Calculated properties

orthorhombic SnGeO₄ [#47] by r2SCAN+D3(BJ)-ATM -> formation energy per atom -1.80 eV atom⁻¹
tetragonal IrNbTa₂ [#131] by SevenNet-l3i5 (machine-learned potential) -> formation energy per atom -0.38 eV atom⁻¹